We ran DFT-r2SCAN on the (111) surface of Ga2SnTe (I-42d) and found that its surface energy γ is 0.57 J m-2.

We ran DFT-r2SCAN on the (001) surface plane of Ir3Ge4 (C2/m) and found that its surface energy γ is 1.29 J m-2.

We ran DFT-r2SCAN on the (111) surface of Li2Ag6Al (P42/mnm) and found that its surface energy γ is 0.99 J m-2.

When the (311) surface plane of MgB12 (Fm-3m) is calculated with r²SCAN+rVV10 (remark: perhaps lowered by a distortion), the surface energy γ is 2.78 J m-2.

When the (01-13) surface of Mo2Te3Se (P3m1) is calculated with r²SCAN+rVV10 (remark: may be polar), the surface energy γ is 0.86 J m-2.

When the (0001) surface plane of Bi2Nb3S6 (P63/mcm) is calculated with r²SCAN+rVV10, the surface energy γ is 0.55 J m-2.

We ran DFT-r2SCAN on the (110) surface plane of NaErTi2O6 (Pmn21) and found that its surface energy γ is 1.31 J m-2.

When the (201) surface plane of YPdSn (Pnma) is calculated with DFT-r2SCAN, the surface energy γ is 1.23 J m-2.

When the (310) surface plane of Sc5S2 (C2/c) is calculated with r²SCAN+rVV10, the surface energy γ is 1.32 J m-2.

When the (102) surface of PbTb2Te4 (Pnma) is calculated with r²SCAN+rVV10, the surface energy γ is 0.56 J m-2.

We ran r²SCAN+rVV10 on the (310) surface of Hg2CdSe2S (Cmc21) and found that its surface energy γ is 0.33 J m-2.

We ran r²SCAN+rVV10 on the (101) surface of GdSb2 (Cmce) and found that its surface energy γ is 0.82 J m-2.

When the (001) surface of triclinic CuWO4 (P-1) is calculated with DFT-r2SCAN, the surface energy γ is 0.43 J m-2.

We ran DFT-r2SCAN on the (041) surface of BaPd3Au2 (Cmmm) and found that its surface energy γ is 1.11 J m-2.

When the (107) surface plane of Ti4Rh3 (I4/mmm) is calculated with DFT-r2SCAN, the surface energy γ is 1.90 J m-2.

We ran DFT-r2SCAN on the (111) surface plane of Th6Mn23-type Y6Fe23 (Fm-3m) and found that its surface energy γ is 1.74 J m-2.

We ran r²SCAN+U on the (11-20) surface plane of BaAg2MnV2O8 (P-3) and found that its surface energy γ is 0.72 J m-2.

When the (100) surface of Y6MgFe2 (Immm) is calculated with DFT-r2SCAN, the surface energy γ is 1.06 J m-2.

When the (001) surface plane of Y2Bi2O7 (P21) is calculated with DFT-r2SCAN, the surface energy γ is 0.73 J m-2.

We ran DFT-r2SCAN on the (10-14) surface plane of CO2 (R-3c) and found that its surface energy γ is 0.05 J m-2.

We ran DFT-r2SCAN on the (121) surface plane of ScZr2Co (Pnma) (spin-restricted) and found that its surface energy γ is 1.74 J m-2.

We ran r²SCAN+U on the (010) surface plane of Cu2VO3(AsO4) (Cm) and found that its surface energy γ is 0.85 J m-2.

When the (103) surface plane of Ni7Ge4 (Imm2) (spin-restricted) is calculated with DFT-r2SCAN, the surface energy γ is 1.45 J m-2.

We ran DFT-r2SCAN on the (100) surface plane of sulvanite-type Cu3NbTe4 and found that its surface energy γ is 0.41 J m-2.